Zr2CSn MAX phase in P63/mmc | SevenNet-0 (machine-learned potential) | lowest q = 0 optical phonon frequency ν_opt (minus sign if imaginary) 49.11 cm-1
Au2ZrSr in P4/mmm, No. 123 | PET-OMat-S (machine-learned potential) | lowest q = 0 optical phonon frequency ν_opt (minus sign if imaginary) 56.10 cm-1
InAuPtBa in R3m, No. 160 | PBEsol | lowest q = 0 optical phonon frequency ν_opt (minus sign if imaginary) 63.46 cm-1 | phonon-limited in-plane resistivity ρab at 300 K 16.59 uOhm cm | phonon resistivity ρph parallel to c at T = 300 K 71.76 uOhm cm | electron-phonon coupling constant λ 0.492 | electronic mean free path at T = 300 K 7.061 nm
Mo2ZrTe6 in P-31m, No. 162 | rVV10 | lowest q = 0 optical phonon frequency ν_opt (minus sign if imaginary) -59.31 cm-1
InAl3P3As in P3m1 | PET-OMat-S (machine-learned potential) | lowest q = 0 optical phonon frequency ν_opt (minus sign if imaginary) 56.18 cm-1
Zn2Si in Fm-3m, No. 225, -1% (001) biaxial strain | HSE06 | lowest q = 0 optical phonon frequency ν_opt (minus sign if imaginary) 135.3 cm-1
CdSnSe2 in P6_3mc, No. 186 | rVV10 | lowest q = 0 optical phonon frequency ν_opt (minus sign if imaginary) 17.45 cm-1
ZnRu2V in P4/mmm, No. 123, under 16 GPa | r2SCAN | lowest q = 0 optical phonon frequency ν_opt (minus sign if imaginary) 123.9 cm-1
SnSi7 in Pmm2, at 0.5 GPa | PBEsol | lowest q = 0 optical phonon frequency ν_opt (minus sign if imaginary) 72.87 cm-1 | lattice thermal conductivity at 300 K, averaged over x, y and z 34.58 W/(m K) | average κL at 300 K (isotopically pure) 37.00 W/(m K)
AlZnAsTe in R3m, No. 160 | PBEsol | lowest q = 0 optical phonon frequency ν_opt (minus sign if imaginary) 52.60 cm-1
PbCs2Br6 in Fm-3m, No. 225 | r2SCAN | lowest q = 0 optical phonon frequency ν_opt (minus sign if imaginary) 28.20 cm-1
Bi3S3O2 in I4/mmm, -1.5% uniaxial strain along [100] | PET-OMAD-S+D3(BJ) (machine-learned potential) | lowest q = 0 optical phonon frequency ν_opt (minus sign if imaginary) 10.39 cm-1
ordered RbMg0.5Cd0.5F3 in Fm-3m, No. 225 | SevenNet-l3i5 (machine-learned potential) | lowest q = 0 optical phonon frequency ν_opt (minus sign if imaginary) 69.85 cm-1
Zn6CdTe7 in R3m, No. 160 | r2SCAN | lowest q = 0 optical phonon frequency ν_opt (minus sign if imaginary) 21.66 cm-1 | lattice thermal conductivity at 300 K, averaged over x, y and z 7.563 W/(m K) | κL (⊥ c, 300 K) 8.390 W/(m K) | κL along the c axis at 300 K 5.909 W/(m K) | average κL at 300 K (isotopically pure) 7.801 W/(m K)
Pd2VCd in P4/mmm, No. 123 | PET-OMAD-S (machine-learned potential) | lowest q = 0 optical phonon frequency ν_opt (minus sign if imaginary) 99.22 cm-1
CuPtBa2 in R3m, No. 160 | PBEsol | lowest q = 0 optical phonon frequency ν_opt (minus sign if imaginary) 54.28 cm-1 | phonon-limited in-plane resistivity ρab at 300 K 41.84 uOhm cm | phonon resistivity ρph parallel to c at T = 300 K 41.35 uOhm cm | electron-phonon coupling constant λ 0.365 | electronic mean free path at T = 300 K 5.056 nm
Y3As2Bi in P-3m1, No. 164, +1.6% (0001) biaxial strain | PBEsol | lowest q = 0 optical phonon frequency ν_opt (minus sign if imaginary) 83.65 cm-1
CdLiCsTe2 in I-4m2, No. 119 | PET-OMat-S (machine-learned potential) | lowest q = 0 optical phonon frequency ν_opt (minus sign if imaginary) 40.55 cm-1
TiSn2O6 in P-31m | LDA+U | lowest q = 0 optical phonon frequency ν_opt (minus sign if imaginary) 63.98 cm-1
LiNbO3-type ZnGeO3 in R3c, No. 161 | r2SCAN+D3(BJ)-ATM | lowest q = 0 optical phonon frequency ν_opt (minus sign if imaginary) 126.7 cm-1 | ⟨ε∞⟩ 4.271 | long-wavelength refractive index n∞ averaged over polarisation directions 2.067 | birefringence (ne − no) -0.026
TiInSb in P4/nmm | PBEsol | lowest q = 0 optical phonon frequency ν_opt (minus sign if imaginary) 59.27 cm-1 | phonon-limited in-plane resistivity ρab at 300 K 35.34 uOhm cm | phonon resistivity ρph parallel to c at T = 300 K 55.90 uOhm cm | electron-phonon coupling constant λ 0.702 | electronic mean free path at T = 300 K 3.096 nm
Tl3Cd2Cl7 in I4/mmm | PBEsol | lowest q = 0 optical phonon frequency ν_opt (minus sign if imaginary) -33.42 cm-1 | ⟨ε∞⟩ 4.139 | long-wavelength refractive index n∞ averaged over polarisation directions 2.034
CuGa4AlTe8 in P-42m | HSE06 | lowest q = 0 optical phonon frequency ν_opt (minus sign if imaginary) 44.83 cm-1
Au3RbSi in R3m, No. 160, +1.5% biaxial strain in (11-20), no Poisson relaxation | PBEsol | lowest q = 0 optical phonon frequency ν_opt (minus sign if imaginary) 24.66 cm-1